A surface Zr atom (bonded to 5 O, and to C of the adsorbate; 0.9 Å below the adsorbate-free surface's top heavy atom) beside the adsorbed product of the step ZnEt* → Zn* + Et* (earlier: ZnEt2 dissociates at its bond to Et) on clean (-111)-oriented monoclinic ZrO<sub>2</sub> surface (surface coverage 0.75 nm⁻²) was studied in r2SCAN ΔSCF on r2SCAN+rVV10 geometries (remark: its lab check passed, but had no case like this; its calibration, in a metal, may not carry over; the product may have lower forms; less sure for a transition metal in a compound), where its Zr 3d5/2 core ionization energy (relative to the vacuum level of the surface with no adsorbate, calibrated using one experimental peak) equals 186.66 eV.